Calculated properties

RPBE gives a sheet of WTe2 an electron affinity of 3.60 eV.
PBEsol gives tetragonal Zn2SSe (P-4m2, #115) (uniaxial strain ∥ [100]: -0.5%) (remark: without LO-TO splitting) a top optical phonon of 287 cm-1.
PBEsol gives SrMgSe2 (R-3m) a bulk modulus of 54 GPa.
PBE gives tetragonal Ge3Si (P-4m2, #115) (uniaxial strain ∥ [001]: +1%) a volume of 22.9 Å³/atom.
PBEsol gives trigonal MoTi2N3 (P-3m1, #164) a lattice constant a of 2.955 Å, a lattice constant c of 7.493 Å, a density of 6.847 g/cm³ and a mean distance to the nearest neighbour of 2.103 Å.
r2SCAN predicts that tetragonal CrInSrO4 (I4mm, #107) (remark: not the ground state) has a net moment of 0.43 μB/atom.
HSE06@PBE predicts that orthorhombic Ga2AlP2As (Imm2, #44) has a calculated band gap of 2.20 eV.
PBEsol gives monoclinic Ti2TaHfSi4 (Pm, #6) a mean distance from the Ta site to its 7 nearest neighbours of 2.681 Å.
rev-vdW-DF2 gives monoclinic SnGe3Se4 (Pm, #6) (ε_biax = +3% in the (001) plane) a longest distance from Sn to its first shell of neighbours of 2.807 Å and a strain normal to the (001) plane of -1.420 %.
PBEsol+D3 gives KAgO (I4/mmm) a calculated smallest direct gap of 1.643 eV.
mBJ predicts that trigonal B3PAsSb (P3m1, #156) has a hole mass (harmonic mean over directions) of 0.289 m_e.
PBE predicts that orthorhombic Al3Ru2Ti3 (Pmm2, #25) (uniaxial strain ∥ [100]: -1.6%) has a volume of 15.0 Å³/atom.